First-principles data

MoW [No. 38], (010) surface plane, film 6.7 angstroms in thickness; GGA-PBEsol; surface energy σ: 3.5 J/m²
CuIr₂Nb [No. 139], Fe at the Cu position (Fe_Cu), 20% Fe-doped; LDA; density of states N(E) averaged over approximately EF ± 0.4 eV: 0.719 states/eV per atom; spin polarisation near the Fermi level: -6.97 %; cell spin magnetic moment: 2.28 Bohr magnetons; max. atomic spin moment ms: 2.018 Bohr magnetons
Mg₄Pd₃ [No. 148], Ag at the Pd position (Ag_Pd), substituted fraction x = 1/12; vdW-DF3-opt1 (remark: doubtful: it includes the strain energy of another functional's geometry); substitutional energy: 0.9 eV
Sc3Ru2Ga [P4/mmm]; PET-MAD-S 1.6 (machine-learned potential); V/N: 17 Å^3/atom
Al₃GaN₆Sc₂ [No. 156], As at the N position (As_N) (site 5 of 6), substituted fraction x = 1/24; GGA-PBEsol; unit-cell edge length a: 3.044 Å; c-axis lattice parameter: 14.72 Å; mean dopant–neighbour distance over the 6 closest atoms: 2.289 Å; change in average atomic volume: 4.202 %
trigonal silver fulminate (AgCNO); SevenNet-0 (machine-learned potential) (remark: doubtful: it relaxed to a cell whose proportions differ from the given one's by over 8%); ΔHf: 0.3 eV/atom
Sn2SSe3 [Cm], sheet, 1 layer; HSE06+D3; nearest-neighbor distance averaged over all atoms: 2.635 Å; thickness d from the bottommost to the topmost atom: 3.164 Å; unit-cell edge length a: 3.772 Å; b lattice parameter: 6.522 Å
Au3NbTe4 [P-43m], Mg substituting for Au, 1 in 12; optB86b-vdW; calculated maximum gap around the Fermi energy: 0.652 eV; calculated ε(lowest unoccupied) − ε(highest occupied): 0.000 eV
Sn8Ge3Si5 [Pm]; vdW-DF2; density of states N(E) averaged over approximately EF ± 0.4 eV: 0.107 states/eV per atom
Ag₂GaSiSr [No. 107], (100) surface plane, film 8.9 angstroms in thickness; GGA-PBEsol; density of states N(E) averaged over approximately EF ± 0.2 eV: 0.364 states/eV per atom
STe₃Zn₄ [No. 121], (100) surface plane, film 14.7 angstroms in thickness; GGA-PBEsol; ionisation energy: 4.8 eV
C₂Si₃Sn [No. 156], P at the C position (P_C) (site 2 of 4), substituted fraction x = 1/12; HSE; density of states N(E) averaged over approximately EF ± 0.4 eV: 0.072 states/eV per atom